Calculations on Ge_In in MgLaZn2In (space group I-4m2, #119) (1 in 5) with r2SCAN+SOC yield a substitution energy E_sub of 0.00 eV.
Calculations on Cl_F (next to 1 Co) in BiCo2F9 (space group P321, #150) (1 in 27) with r²SCAN (remark: not the ground state; doubtful: the cells may differ in a second way, such as a distortion that only some of them made, so their differences needn't come from the stated change) yield a substitution energy E_sub of 1.08 eV.
With HSE12+SOC, we obtain for the (010) surface of Cd2ZnS2Te (space group Imm2, #44) (6.3 Å film) an electron affinity χ of 3.61 eV.
Calculations on the (010) surface of CaMg5Ga2 (space group Immm, #71) (12.6 Å film) with r2SCAN+SOC (remark: doubtful: it includes the strain energy of another functional's geometry) yield a surface energy σ of 0.76 J m⁻².
Calculations on a neutral Y-on-Zn antisite in YIrZn4 (space group F-43m) (24-atom cell, from the pure elements) with TM (remark: doubtful: it includes the strain energy of another functional's geometry) yield a formation enthalpy of 3.40 eV.
With rMS-RPBEl, we obtain for Ta3V3N10 (space group Amm2) a harmonic average of the effective mass of holes over crystal directions of 0.433 m_e.
With PBEsol, we obtain for Mg2Pd3Sn (space group P-3m1) (remark: without LO-TO splitting) a highest phonon wavenumber at q = 0 (without LO–TO splitting) of 269 cm^-1.
Calculations on a neutral Mo vacancy in Ti2WMoTe8 (space group P-6m2) (48-atom cell) with vdW-DF-cx yield a near-Fermi-level density of states (DOS, window half-width ≈ 0.4 eV) of 0.580 states/eV per atom.
Calculations on Rb5K3Th2Se8 (space group P1, #1) with r2SCAN+SOC (remark: doubtful: it includes the strain energy of another functional's geometry) yield a ΔHf of -1.60 eV/atom.
Calculations on the (11-20) surface of AgCu6 (space group R-3, #148) (3.4 Å film) with r²SCAN yield a near-Fermi-level density of states (DOS, window half-width ≈ 0.2 eV) of 0.291 states/eV per atom.
Calculations on Hf_Ir in arsenopyrite-type iridium pernitride (1 in 16) with PBEsol yield a calculated width of the largest electronic gap close to EF of 0.234 eV and a calculated highest occupied to lowest unoccupied eigenvalue gap of 0.000 eV.
With PBEsol, we obtain for LaTlSeTe (space group R3m) an elastic constant C13 of 26.02 GPa, an elastic constant C33 of 49.24 GPa, an elastic constant C44 of 25.01 GPa, a Poisson's ratio (Hill) of 0.275, a polycrystalline longitudinal elastic wave velocity vl of 2.954 km/s and an aggregate shear-wave velocity VS of 1.646 km/s.
With r²SCAN, we obtain for Cs4Au4I3Br9 (space group Amm2, #38) a ΔHf of -1.12 eV/atom.
Calculations on As substituting for O (next to 2 Mo and 1 Zn) in Zn2Mo3O8 (space group P63mc) (1 in 16) with PBEsol (remark: doubtful: the reference from which the result counts may be unsound) yield a substitution energy E_sub of 5.36 eV.
With HSE06, we obtain for a (11-20)-oriented slab of In3Te2 (about 9 Å thick, with Sc for the outermost In) a calculated minimum direct energy gap of 0.913 eV.
With HSE06, we obtain for CoPt4Ni4 (space group I4/mmm, #139) (remark: doubtful: it includes the strain energy of another functional's geometry) a ΔHf of -0.29 eV/atom.
With r²SCAN, we obtain for Os_Fe in HfCrFeAl (space group F-43m, #216) (1 in 8) (remark: doubtful) a total spin magnetic moment of the cell of 24 μB and a maximum atom-resolved spin moment of 3.342 μB.
With r²SCAN, we obtain for the (11-20) surface of MoRu2Co (space group P-6m2, #187) (5.4 Å film) an average nearest-neighbour interatomic distance of 2.509 Å, a film thickness (nucleus to nucleus) of 3.962 Å and a shortest interatomic distance of 2.380 Å.
Calculations on Hf5ZrC3O2 (space group P1) with PBEsol yield an aggregate shear-wave velocity VS of 3.208 km/s and a Debye characteristic temperature from elastic data of 450.8 K.
With N12, we obtain for neutral V_Cu in Ba2MgCu2 (space group P4/mbm, #127) (40-atom cell) (remark: doubtful: the cells may differ in a second way, such as a distortion that only some of them made, so their differences needn't come from the stated change) a near-Fermi-level density of states (DOS, window half-width ≈ 0.4 eV) of 0.735 states/eV per atom.
With HSE06, we obtain for RhPt2 (space group I41/amd, #141) a near-Fermi-level density of states (DOS, window half-width ≈ 0.4 eV) of 1.230 states/eV per atom.
With r²SCAN, we obtain for TiMn2Sb (space group Fm-3m, #225) (remark: doubtful) a net magnetization of 1.27 μB per atom.
Calculations on Ti_Ba (8-fold site) in tribarium silicate (Ba3SiO5) (space group I4/mcm, #140) (1 in 12) with rev-vdW-DF2 yield a calculated width of the largest electronic gap close to EF of 2.439 eV and a calculated highest occupied to lowest unoccupied eigenvalue gap of 0.496 eV.
With HSE06, we obtain for beta-RbCuC2 a ΔHf of 0.24 eV/atom.
With r²SCAN, we obtain for the (100) surface of Co2NiB (space group I-4, #82) (8.4 Å film) a vacuum work function of 4.51 eV.
With HSEsol, we obtain for Ga4NP2Sb (space group P3m1) a near-Fermi-level density of states (DOS, window half-width ≈ 0.4 eV) of 0.077 states/eV per atom.
Calculations on the (001) surface of NiVO4 (space group C2/m, #12) (12.0 Å film) with r2SCAN+rVV10 (remark: doubtful: it includes the strain energy of another functional's geometry) yield a surface energy σ of 0.65 J m⁻².
Calculations on neutral V_Te (next to 3 Cd and 1 Hg) in Cd3HgTe4 (space group Pmm2, #25) (32-atom cell, from the pure elements) with PBEsol yield a formation enthalpy of 1.88 eV.
With OFR2, we obtain for Ir substituting for Rh (site 1 of 5) in Rh12CoNi3 (space group P4/mmm) (8.33% Ir) (remark: doubtful) a total spin magnetic moment of the cell of 8.647 μB.
Calculations on In2GaP3 (space group Cm, #8) with vdW-DF2 yield a calculated width of the largest electronic gap close to EF of 0.560 eV and a calculated highest occupied to lowest unoccupied eigenvalue gap of 0.560 eV.
Calculations on neutral V_Pd (site 2 of 3) in Pd5AuIn6 (space group P2/m, #10) (24-atom cell, from the pure elements) with HSE06 (remark: doubtful: it includes the strain energy of another functional's geometry) yield a formation enthalpy of 1.30 eV.
Calculations on a neutral Ca vacancy (site 2 of 2) in Ca2IrB (space group R3m) (28-atom cell) with HSE06 yield a near-Fermi-level density of states (DOS, window half-width ≈ 0.4 eV) of 0.457 states/eV per atom.